Computed values

A two-dimensional (2D) nanosheet of TiSnPtSe6 (P312) (1-layer-thick film) was studied in DFT-r2SCAN, where its hole mass (harmonic mean over directions) equals 0.278 m_e.
The (001) surface plane of AgAs2 (P2_1/c) (thickness t = 11.6 Å) was studied in PET-OMat-S (machine-learned potential), where its surface energy equals 0.62 J/m².
Within DFT-r2SCAN, Sr3STeSe (P2/m) (remark: doubtful) is found to have a mean electron mass of 0.38 electron masses.
Within DFT-HSE06, a (110)-cut slab of W5As4 (around 14 angstroms thick, outermost arsenic swapped out for antimony) is found to have a work function of 4.28 eV.
The (0001) surface plane of Ti6Bi2N (P-3m1) (thickness t = 19.2 Å) was studied in DFT-r2SCAN, where its work function equals 3.95 eV.
Neutral Cu in an interstitial position in CaAgF3 (R3c) (vs. pure elements, 30 atoms/cell) was studied in PET-OMat-S (machine-learned potential), where its defect formation energy equals 2.19 eV.
S-site Sb (site 2 of 2) in scandium(III) sulfide (Fddd) (1 out of 24) was studied in AM05 (remark: doubtful), where its net spin moment of the cell equals 0.422 μB and its largest spin moment on one atom equals 0.102 μB.
Neutral Ru on the Si site in Hf2RuSi2 (P4/mbm) (periodic cell with 30 atoms) was studied in BLYP, where its density of states within about 0.4 eV of the Fermi level equals 0.481 states/eV per atom.